Computed values

r²SCAN predicts that Au2Sn3 (space group C2/m) has an average atomic basin volume of gold from Bader analysis of 26.5 Å^3 and an average atomic basin volume of tin from Bader analysis of 24.2 Å^3.
r²SCAN gives BaSr2Ti2O7 (space group I4/mmm) an average atomic basin volume of barium from Bader analysis of 20.1 Å^3, an average atomic basin volume of strontium from Bader analysis of 16.5 Å^3, an average atomic basin volume of titanium from Bader analysis of 6.8 Å^3 and an average atomic basin volume of oxygen from Bader analysis of 13.3 Å^3.
r2SCAN+rVV10 predicts that C16H16Se2 (space group P2_1/c) has an average atomic basin volume of carbon from Bader analysis of 10.2 Å^3, an average atomic basin volume of hydrogen from Bader analysis of 5.9 Å^3 and an average atomic basin volume of selenium from Bader analysis of 30.0 Å^3.
r²SCAN gives Li2AuGe (space group F-43m) an average atomic basin volume of lithium from Bader analysis of 3.5 Å^3, an average atomic basin volume of gold from Bader analysis of 29.3 Å^3 and an average atomic basin volume of germanium from Bader analysis of 22.7 Å^3.
r²SCAN predicts that Ta5Al3B (space group P63/mcm) has an average atomic basin volume of tantalum from Bader analysis of 17.2 Å^3, an average atomic basin volume of aluminum from Bader analysis of 14.2 Å^3 and an average atomic basin volume of boron from Bader analysis of 11.9 Å^3.
r²SCAN predicts that Mg2NiAu (space group P4/mmm) has an average atomic basin volume of magnesium from Bader analysis of 5.5 Å^3, an average atomic basin volume of nickel from Bader analysis of 23.6 Å^3 and an average atomic basin volume of gold from Bader analysis of 27.9 Å^3.
r²SCAN predicts that Sc5Ni4Pd (space group P4/mmm) has an average atomic basin volume of scandium from Bader analysis of 10.9 Å^3, an average atomic basin volume of nickel from Bader analysis of 20.6 Å^3 and an average atomic basin volume of palladium from Bader analysis of 23.8 Å^3.
r²SCAN gives RhPd2Ag (space group R-3m) an average atomic basin volume of rhodium from Bader analysis of 14.8 Å^3, an average atomic basin volume of palladium from Bader analysis of 15.4 Å^3 and an average atomic basin volume of silver from Bader analysis of 15.4 Å^3.
r2SCAN+U gives Ca4Ni3CoSi8O24 (space group P2) an average atomic basin volume of calcium from Bader analysis of 11.6 Å^3, an average atomic basin volume of nickel from Bader analysis of 8.7 Å^3, an average atomic basin volume of cobalt from Bader analysis of 8.9 Å^3, an average atomic basin volume of silicon from Bader analysis of 2.8 Å^3 and an average atomic basin volume of oxygen from Bader analysis of 14.0 Å^3.
r²SCAN gives SrCaNi2As2 (space group P-3m1) an average atomic basin volume of strontium from Bader analysis of 18.8 Å^3, an average atomic basin volume of calcium from Bader analysis of 13.7 Å^3, an average atomic basin volume of nickel from Bader analysis of 18.0 Å^3 and an average atomic basin volume of arsenic from Bader analysis of 26.9 Å^3.
r²SCAN predicts that MgRhPt2 (space group P4/mmm) has an average atomic basin volume of magnesium from Bader analysis of 4.9 Å^3, an average atomic basin volume of rhodium from Bader analysis of 16.5 Å^3 and an average atomic basin volume of platinum from Bader analysis of 19.0 Å^3.
r2SCAN+rVV10 gives BaMgBiSb (space group I4/mmm) an average atomic basin volume of barium from Bader analysis of 29.2 Å^3, an average atomic basin volume of magnesium from Bader analysis of 7.8 Å^3, an average atomic basin volume of bismuth from Bader analysis of 55.4 Å^3 and an average atomic basin volume of antimony from Bader analysis of 39.4 Å^3.